Simulation summary

Q: What does r2SCAN+rVV10 give for an N atom (in C5H15N2Si; bonded to 2 C and Si, and to Mo of the surface) of reacted SiMe2(NMe2)2 (split into C5H15N2Si (on Mo) and CH3 (on Mo)) on clean Mo(110) surface (surface coverage 0.89 nm⁻²) (remark: other products may be lower)?
A: The shortest N–C bond length is 1.46 Å, the longest N–C bond length is 1.47 Å, the N-Si bond distance is 1.86 Å, the adsorbate–surface N–Mo bond length is 2.29 Å and the z coordinate relative to the highest non-hydrogen atom of the slab without adsorbate is 2.3 Å.